Computed values

Formula  Case  Theory  Remark  Result
substrate-free ZrO₂ film 8 cation layers thick, cut parallel to the (112) plane of the tetragonal P42/nmc crystal  indexed on a 3.6 × 3.6 × 5.2 Å cell, at +1.5% biaxial strain, bare  one-shot HSE06 on r²SCAN+rVV10 orbitals and geometries  not checked against measurements; it may have no barrier to the lower form; only metastable; the k-mesh can miss a band edge  ionisation energy I (mean of top and bottom faces) 7.04 eV; electron affinity averaged over both surfaces 1.92 eV; computed energy gap (counting any surface states) 5.12 eV
unsupported 6-cation-layer (001) slab cleaved from ferroelectric o-Hf₀.₅Zr₀.₅O₂ (Pca21)  polar axis c, Hf and Zr in alternate planes, in-plane lattice relaxed, with areas as cut, with 1 × (OH⁻ added on the positive face and H⁺ added on the negative face) per 26 Å² cell  r²SCAN+rVV10  the same calculation in HSE06 missed its lab check; sensitive to the arrangement of H; the k-mesh can miss a band edge  ionisation potential from the bulk valence band maximum at the positively polarised face 6.81 eV; E_vac − E_VBM(bulk) at the negative polar surface 6.61 eV
a free-standing (011) film of 8 cation layers cut from polar orthorhombic (Pca21) HfO2  polar axis c, with 1 × (O replaced by N on the positive face and H⁺ added on the negative face) per 37 Å² cell  one-shot HSE06 on r²SCAN+rVV10 orbitals and geometries  not checked against measurements; sensitive to the arrangement of H; the k-mesh can miss a band edge  ionisation potential at the positive polar surface 6.61 eV; ionization energy (IE) at the face with negative polarization charge 6.32 eV; χ (P⁺ surface) 1.53 eV; electron affinity of the negative polar surface 1.23 eV; computed energy gap (counting any surface states) 5.08 eV
unsupported (110) nanosheet of 10 cation layers taken from cubic rock-salt MgO (Fm-3m)  in-plane lattice relaxed, with areas as cut, bare  r²SCAN+rVV10  the same calculation in HSE06 missed its lab check; the k-mesh can miss a band edge  depth of the bulk valence band maximum below the average of the two surface vacuum levels 5.79 eV